DFT results

According to PBEsol, chemical (antisite) disorder in cubic intermetallic Nb3Al in #223 (long-range order parameter S = 0.75, with 1 fully ordered and 0 fully disordered) has a Fermi-level DOS per atom of 1.0 states/(eV atom) and a ΔE per atom with respect to the ideal crystal of 0.012 eV/atom.